Q: What does B2GP-PLYP-D3(BJ)//ωB97X-D3(BJ) give for the gas-phase dissociative electron attachment e⁻ + MoOClI → MoOI + Cl⁻ (remark: not checked against measurements)?
A: The thermochemical threshold at 0 K is 1.00 eV.

Q: What does PBEsol give for tungsten cluster (n = 3) on a bare AlN(101̄0) substrate (unreacted with the surface) (remark: the same calculation in r2SCAN+rVV10 missed its lab check)?
A: The energy of the heaped or upright form less the flat-lying form is 1.18 eV.

Q: What does r2SCAN give for an In atom (neighbours O at 2.14, 2.16, 2.18, 2.21, 2.22 and 2.44 Å; nearest metal In at 3.20 Å; 5.08 Å from the defect) at an O vacancy (charge +1; the missing O was bonded to 2 In and 2 Zn; nearest metals Zn at 1.7 Å, In at 2.3 Å, In at 2.8 Å, Zn at 3.1 Å and Ga at 3.1 Å) in amorphous In-Ga-Zn-O (In:Ga:Zn = 1:1:2) (remark: not checked against measurements; a learned potential made the glass; it may ionize in a larger cell; this method's Ga and In couplings were 30 to 70% too small in two measured radicals; the isotropic part lacks core polarization; this form is never the stable one in HSE06)?
A: The A_iso(¹¹⁵In) is 116 MHz, the ¹¹⁵In HFCC (smallest-magnitude principal component) is 115 MHz, the principal hyperfine parameter Aii of ¹¹⁵In (second largest in magnitude) is 115 MHz and the largest-magnitude eigenvalue of the In-115 hyperfine matrix is 118 MHz.

Task: estimate the ωB97M-V//ωB97X-D3(BJ) result for the gas-phase silylation Ni(CH2CHCH2)2 + Si2H6 → Ni(CH2CHCH2)(SiH3) + SiH3CH2CHCH2 (remark: not checked against measurements; the saddle lies below the separated products).
Answer: activation enthalpy at 298 K relative to the separated reactants on the singlet surface 8.6 kJ/mol

Task: estimate the one-shot HSE06 on r2SCAN+rVV10 orbitals and geometries result for a freestanding (101)-oriented tetragonal ZrO₂ (P42/nmc) thin film with a thickness of 5 cation layers (indexed on a 3.6 × 3.6 × 5.2 Å cell, at -3% biaxial strain, bare) (remark: not checked against measurements; the k-mesh can miss a band edge).
Answer: electron affinity (EA) based on the bulk conduction band edge, averaged over the top and bottom surfaces 2.62 eV

Task: estimate the r2SCAN+rVV10 result for the reaction Ti-O + H2O → Ti-OH + H-O of one molecule with one Ti-O bond in SrTiO₃ with an amorphous structure (at one 1.83 Å bond picked as typical, with the attacked Ti bonded to 5 O, and the leaving O to 2 Ti and 2 Sr at angles of 90°, 94° and 129° to the bond) (remark: this method missed its lab check on reaction energies; a learned potential made the glass; other bonds change too; the search is unsure in glasses with a metal; the attacked bond doesn't fully break).
Answer: reaction energy ΔE referenced to the isolated molecule and the bare glass, negative if favorable -0.23 eV

Task: estimate the r2SCAN ΔSCF on r2SCAN+rVV10 geometries result for a Zr atom (in C9H17N2Zr; bonded to 2 N and 5 C, and to O of the surface) of reacted ZrCp(NMe2)3 (split into C9H17N2Zr (on O and Zn) and C2H6N (on Ga)) on bare amorphous InGaZnO4 (coverage 0.86 per nm²) (remark: its lab check passed, but had no case like this; one small patch, and a learned potential made the glass; its calibration, in a metal, may not carry over; other products may be lower; less sure, as electrons probably drifted into a level that the hole pulls down; less sure for a transition metal in a compound).
Answer: zirconium 3d5/2 ionisation energy referred to the adsorbate-free surface's vacuum level after calibration against a single measured line 187.48 eV

Q: What does transition-state theory on ωB97M-V//r2SCAN+rVV10 give for the reaction O-H* + HfCl4 → O-HfCl3* + HCl at a full inhibitor layer of HCOOH (bound by HCOOH + OH* → CHO2* + H2O; 6.7 per nm²), less one molecule per cell, on a-HfO₂ (6.7 OH/nm²) (1.19 nm² cell, gas at 10 Pa) (remark: not checked against measurements; from a constrained structure, not a true saddle; one patch of a glass that a learned potential made; other bonds change too; with estimated vibrations)?
A: The log10(net TOF / s⁻¹) at 150 °C, without competing reactions is -12.9, the log10(net TOF / s⁻¹) at 250 °C, without competing reactions is -8.9 and the log10(net TOF / s⁻¹) at 350 °C, without competing reactions is -7.6.

Q: What does ωB97X-D3(BJ) give for the ligand redistribution IrCl(CO)₃(g) + Al(CH₃)₃(g) → Ir(CH₃)(CO)₃(g) + Al(CH₃)₂Cl(g)?
A: The Ir–Cl interatomic distance for the bond that reacts in the first reactant is 2.33 Å, the Ir–Cl Mayer bond order in the first reactant (reacting bond) is 0.75, the Hirshfeld charge of Ir in the first reactant is 0.00 e, the reacting Al-C bond distance in reactant 2 is 1.96 Å, the Al-C Mayer BO (reacting bond, reactant 2) is 1.05 and the Hirshfeld charge at the Al center of the second reactant is 0.59 e.

Task: estimate the rev-vdW-DF2 result for SiH3 adsorbed on Mo(110) precovered with 8.9 Cl per nm² (1.12 nm² cell) (remark: the layer rearranges into a higher form than its reference, and a lower one may exist).
Answer: Bader charge on the adsorbate (net) -0.24 e, ΔWF on adsorption -0.06 eV and largest harmonic frequency of the adsorbed species 2108 cm^-1

Task: estimate the HSE06 on r2SCAN geometries result for an O atom (bonded to 2 In and 2 Zn at 2.01 to 2.13 Å) in non-crystalline In-Zn oxide of metal composition In:Zn = 1:3 (defect-free, quenched sample 3) (remark: such values missed their lab check; a learned potential made the glass).
Answer: nuclear quadrupole coupling constant C_Q of ¹⁷O 3.08 MHz

Task: estimate the B3LYP-D4/C-PCM with no outer waters result for [Fe(C₇H₆N₂)(OH)(H₂O)₄]²⁺ dissolved in water (octahedral, sextet, ligand bound by 1 ring N, protonated at ring N; ligand, in any protonation state: benzimidazole).
Answer: Fe–N(ring) bond length 2.070 Å, Fe–O distance to the hydroxido ligand 1.838 Å, distance from Fe to the nearest coordinated water oxygen 2.115 Å and max. iron–water bond length r(Fe–Ow) 2.154 Å

Q: What does PBEsol give for Ir (fcc) sigma-3 (112)[11̄0] symmetric tilt grain boundary containing S (one solute atom per 0.72 nm²) (remark: the same calculation in r2SCAN missed its lab check)?
A: The energy change on moving the solute from a substitutional site in bulk Ir to the most stable segregation site is -1.12 eV.

Task: estimate the RPBE result for the Σ89 (850)[001] symmetric tilt grain boundary in fcc Cu (remark: the same calculation in r2SCAN missed its lab check).
Answer: grain boundary energy per unit area 0.743 J/m2

Task: estimate the r2SCAN+rVV10 result for Ca-Zr co-doped wurtzite AlN with 8.33% Ca and 8.33% Zr on the cation sites ((0001) film at +2% biaxial strain, one quasi-random Al40Ca4Zr4N48 cell, single domain) (remark: not checked against measurements).
Answer: stiffness coefficient C11 303 GPa, stiffness coefficient C12 119 GPa, stiffness coefficient C13 112 GPa, stiffness coefficient C33 243 GPa and stiffness coefficient C44 109 GPa

Task: estimate the r2SCAN result for an ordered alloy with beryllium at a site fraction x = 1/8 on the gallium sublattice of GaAs (space group F4̄3m) (neutral Ga7BeAs8 cell of symmetry F-43m, in tension along [111], other stresses relaxed).
Answer: stored elastic energy at 13.1% elongation 124.6 meV per atom, stored elastic energy at 13.7% elongation 134.5 meV per atom, stored elastic energy at 15% elongation 156.2 meV per atom and stored elastic energy at 17.5% elongation 196.7 meV per atom